Simulation summary

Calculations on D022 NbAl3 (I4/mmm) with DFT (LDA) yield an atomic volume of 15.3 Å³ per atom.